DFT results

Q: What does r2SCAN meta-GGA give for K replacing Sr (KSr) in Sr2Pd6Ge3 (#157) (1 in 6)?
A: The energy of substitution is 2.1 eV.

Q: What does r2SCAN+rVV10 give for Ba replacing Nb (BaNb) in anti-NiAs-type niobium(III) nitride (1 in 24)?
A: The energy of substitution is 6.0 eV.

Q: What does r2SCAN meta-GGA give for Pd replacing Si (PdSi) in C54 titanium disilicide (1 in 24)?
A: The energy of substitution is 1.1 eV.

Q: What does PET-MAD-S 1.6 (machine-learned potential) give for Sb replacing Bi (SbBi) in Pt5InBi (#123) (1 in 4)?
A: The energy of substitution is -0.8 eV.

Q: What does MS0 give for Br replacing I (BrI) (site 2 of 3) in Ta3TeI7 (#186) (1 in 28) (remark: doubtful: it includes the strain energy of another functional's geometry)?
A: The energy of substitution is -0.6 eV.

Task: estimate the r2SCAN meta-GGA result for Ru substituting for Ge in In2Ge2O7 (Fd-3m) (1 in 8).
Answer: energy of substitution 2.3 eV

Task: estimate the r2SCAN+SOC result for Sb replacing Pt (SbPt) (site 1 of 2) in D0c Pt3Al (1 in 24) (remark: doubtful: it includes the strain energy of another functional's geometry).
Answer: energy of substitution 0.6 eV

Task: estimate the DFT (PBEsol) result for Li replacing Hg (LiHg) in Ag2HgSnTe4 (#121) (1 in 4) (remark: doubtful).
Answer: energy of substitution -0.9 eV

Task: estimate the HSE06 hybrid DFT result for Cl substituting for Se (site 1 of 3) in PdGeSe3 (C2/m) (1 in 18) (remark: doubtful: it includes the strain energy of another functional's geometry).
Answer: energy of substitution 0.9 eV

Q: What does r2SCAN meta-GGA give for Te substituting for Br (next to 2 Be) in CsBeBr3 (Cmc21) (1 in 18)?
A: The energy of substitution is 2.7 eV.

Q: What does SevenNet-l3i5 (machine-learned potential) give for Sr replacing Rb (SrRb) in RbKCa2Sb2 (#99) (1 in 4)?
A: The energy of substitution is -0.3 eV.

Q: What does mBEEF give for Ga replacing Ge (GaGe) in Ba4GeP (#70) (1 in 4) (remark: doubtful: it includes the strain energy of another functional's geometry)?
A: The energy of substitution is 0.9 eV.

Q: What does PET-MAD-S 1.6 (machine-learned potential) give for Ga replacing In (GaIn) (12-fold site) in BaPt4In6 (#187) (1 in 18)?
A: The energy of substitution is 0.1 eV.

Q: What does r2SCAN meta-GGA give for Nb replacing Ti (NbTi) in Ti4Ir7Si6 (#229) (1 in 8)?
A: The energy of substitution is 1.3 eV.

Q: What does HSE06 hybrid DFT give for B substituting for Si (site 2 of 5) in SnSi4 (Cm) (1 in 24) (remark: doubtful: it includes the strain energy of another functional's geometry)?
A: The energy of substitution is 1.0 eV.

Task: estimate the DFT (PBEsol) result for Zr substituting for Hf in Ti2Hf2MoC5 (R-3m) (1 in 8).
Answer: energy of substitution 0.2 eV

Q: What does SevenNet-l3i5 (machine-learned potential) give for N substituting for S (site 5 of 6) in Cd3HgZn2S6 (P3m1) (1 in 18)?
A: The energy of substitution is 3.3 eV.

Task: estimate the r2SCAN+rVV10 result for Ag replacing Rh (AgRh) in RhCu2 (#164) (1 in 9).
Answer: energy of substitution 0.5 eV

Task: estimate the N12 result for Ga substituting for Al in Zr3AlC2 MAX phase (P63/mmc) (1 in 6) (remark: doubtful: it includes the strain energy of another functional's geometry).
Answer: energy of substitution -0.3 eV

Q: What does MS1 give for Be replacing Mg (BeMg) in magnesium germanium diphosphide (MgGeP2) (#122) (1 in 10) (remark: doubtful: it includes the strain energy of another functional's geometry)?
A: The energy of substitution is 0.7 eV.

Task: estimate the rVV10 result for I replacing At (IAt) (site 3 of 3) in TaAt4 (#12) (1 in 24).
Answer: energy of substitution -0.6 eV

Q: What does PET-MAD-S 1.6 (machine-learned potential) give for Te replacing P (TeP) (next to 2 P and 2 W) in WP4 (#15) (1 in 24)?
A: The energy of substitution is 2.1 eV.

Task: estimate the r2SCAN meta-GGA result for Ni replacing Au (NiAu) in Rh3AuZn4 (#47) (1 in 4).
Answer: energy of substitution 0.2 eV

Q: What does MACE-MPA-0 (machine-learned potential) give for W replacing Ta (WTa) in Ta2Ni3Zn (#194) (1 in 12)?
A: The energy of substitution is 0.3 eV.

Q: What does r2SCAN meta-GGA give for La replacing Y (LaY) in yttrium tetraboride (YB4) (#127) (1 in 8)?
A: The energy of substitution is 0.4 eV.

Task: estimate the SevenNet-0 (machine-learned potential) result for Bi replacing Sb (BiSb) in Sr2Rh5Sb4 (#69) (1 in 12).
Answer: energy of substitution 0.7 eV

Task: estimate the HSE06 hybrid DFT result for Y replacing Lu (Y(Lu)) in scheelite-type lutetium vanadate (1 in 4).
Answer: energy of substitution -0.3 eV

Q: What does SevenNet-0+D3(BJ) (machine-learned potential) give for S replacing O (SO) (site 1 of 2) in K2Zn3O4 (#15) (1 in 16)?
A: The energy of substitution is 1.1 eV.

Q: What does r2SCAN meta-GGA give for Mn replacing Fe (MnFe) in FeCo2AlC (#10) (1 in 6)?
A: The energy of substitution is -0.2 eV.

Q: What does PBEsol+D3(BJ) give for As replacing Ge (AsGe) in LiNbO3-type zinc metagermanate (#161) (1 in 8) (remark: doubtful: it includes the strain energy of another functional's geometry)?
A: The energy of substitution is 2.8 eV.

Task: estimate the DFT (PBEsol) result for Al replacing Ge (AlGe) (site 2 of 3) in Sr2Pd3InGe4 (#21) (1 in 12).
Answer: energy of substitution -0.3 eV

Q: What does r2SCAN+rVV10 give for Bi substituting for Mo (site 1 of 3) in Mo3VS3Te5 (P1) (1 in 6)?
A: The energy of substitution is 3.9 eV.